r²SCAN+U gives V2O5 (No. 85) an energy relative to competing phases of -61 meV per atom. G0W0 with spin-orbit coupling gives Sr7Si21N32 (No. 8) a theoretical band-gap energy of 4.32 eV. DFT (r2SCAN) predicts that CaW4Ru45Os6 (No. 187) has an E of 469 GPa. DFT (r2SCAN) gives Mg3Pd4P (No. 129) a net magnetization of 0.00 Bohr magnetons per atom.